Computed values

[r²SCANh] PbThO2(TeO3) in No. 8: calculated bandgap = 3.69 eV
[r²SCAN] LuRh6SbAs3 in No. 187: ΔE_f = -0.69 eV atom⁻¹
[r²SCAN] NiO(OH) in No. 15: ΔE_f = -1.06 eV atom⁻¹ [experiment: NiO(OH) (phase not stated): formation enthalpy -391.2 kJ/mol (298 K)]
[r²SCAN+U] BaCaFe4O7 (barium calcium iron oxide) in No. 9: net magnetic moment μ = 0.00 μB per atom